HgSe [No. 194] by PBE+D3(BJ) => calculated energy band gap 0.00 eV; vs expt.: HgSe (F-43m): band gap = 0.0 eV (zero-gap material)